Calculated properties

Calculations on ordered Sn0.5Ge0.25Si0.25O2 [C2] with HSE06@PBE yield a calculated bandgap of 4.4 eV.

With HSE06, we obtain for SnPb3SSe2Te [Pmmm] (remark: doubtful: the step to a band edge, which was taken from another method's bands, may not hold here) a calculated bandgap of 0.0 eV.